Calculated properties

According to hybrid DFT (HSE06), a (100) slab of O3SeSr in #62 (slab thickness = 18.7 Å) has an ionization potential (IP) of 6.44 eV.
According to PET-OMAD-S (machine-learned potential), lutetium substituting for yttrium in YB4 (yttrium boride) in #127 (1 out of 8) has a substitution energy of 1.03 eV.
At the r2SCAN+D3(BJ)-ATM level, neutral antisite aluminum on the gallium sublattice in ordered Ga0.5Al0.5N in #129 (32-site supercell, all Δμ = 0 relative to the elemental phases) shows an E_f of -2.54 eV.
According to PET-OMat-S (machine-learned potential), Ag substituting for Rh (site 2 of 5) in MoFeRh14 in P4/mmm (1 in 28) has a substitution energy of 0.41 eV.